Simulation summary

## BrHK₂S (P2₁/m), neutral V_S, 40-atom cell, from the pure elements
HSE06 hybrid DFT results
formation energy: 2.34 eV